rhombohedral CNi3
functional: r²SCAN
density: 8.15 g/cm³
energy above competing phases: 76 meV/atom
cohesive energy: 5.32 eV/atom
states at Fermi level: 0.67 per eV per atom
experiment: CNi3 (trigonal, R-3c): density 7.957 g/cm³

BiSbTe3 (No. 10)
functional: HSE
calculated band gap: 0.6 eV

Cu3Ga3Ge4Hg2Te16 (No. 81)
functional: r2SCAN's bands fitted to HSE06's (with spin-orbit coupling)
band gap of the bands used, in HSE06 with spin-orbit coupling: 0.97 eV

Al3As4In (11-20) (No. 160)
functional: r2SCAN+rVV10
surface energy: 0.9 J/m2

Ca4Sb2S (I-42d), (211) surface
functional: r2SCAN+rVV10
surface energy: 0.8 J/m2

Sn5TeS4 (Cmc21), temperature: 600, bands: hse06, carriers: holes, doping: 19
functional: AMSET without the carriers' screening of phonons (r2SCAN's bands fitted to HSE06's, with spin-orbit coupling)
mobility of holes at 600 K by AMSET: 14 cm²/(V s)
mobility of holes at 600 K by AMSET along the second-best axis: 12 cm²/(V s)
share of polar phonons in the pure crystal's scattering of holes at 600 K: 81 %
rate at which polar phonons scatter holes in the pure crystal at 600 K: 158.5 per ps
mobility with 10¹⁹ holes per cm³ at 600 K by AMSET: 13 cm²/(V s)
conductivity with 10¹⁹ holes per cm³ at 600 K by AMSET: 21 S/cm

Cu3Ga3Al4 (Im-3m), (110) surface
functional: r²SCAN
surface energy: 0.8 J/m2

chalcopyrite N2NaP, temperature: 300
functional: HSE
lattice thermal conductivity in its best direction at 300 K by the Boltzmann equation in HSE06: 16.80 W/(m K)
mean lattice thermal conductivity with one isotope of each element at 300 K by the Boltzmann equation in HSE06: 16.08 W/(m K)
share of the heat-carrying phonons' scattering that is by four-phonon collisions at 300 K by the Boltzmann equation in HSE06: 12.0 %
free path beyond which half of the heat is carried at 300 K by the Boltzmann equation in HSE06: 47.2 nm
lattice thermal conductivity along a at 300 K by the Boltzmann equation in HSE06: 16.80 W/(m K)
lattice thermal conductivity along b at 300 K by the Boltzmann equation in HSE06: 16.80 W/(m K)

Ag2CsMn6Te8Tl (No. 26), temperature: 300
functional: Boltzmann equation in r2SCAN+rVV10
remark: without scattering by spins
mean lattice thermal conductivity in r2SCAN with dispersion forces at 300 K: 0.33 W/(m K)
lattice thermal conductivity in its worst direction at 300 K by the Boltzmann equation in r2SCAN: 0.15 W/(m K)
ratio of the best direction's lattice thermal conductivity to the worst's at 300 K by the Boltzmann equation in r2SCAN: 2.95

CaLaMoO6Ti (No. 4), double counting: following, bands: r2scan, kelvin: 600, wavelength: 633
functional: r2SCAN+DMFT at 600 K with no U on the anions, paramagnetic, at long wavelengths
long-wave refractive index by DMFT: 2.35

AlGaP2 (No. 26)
functional: G0W0 with the Wannier-Mott model (from r2SCAN)
remark: with the binding by the Wannier-Mott model
energy of the lowest direct exciton by G0W0 and the Bethe-Salpeter equation: 2.57 eV

YMnTe4 (P4/nmm)
functional: r2SCAN+rVV10
energy of formation: -0.9 eV/atom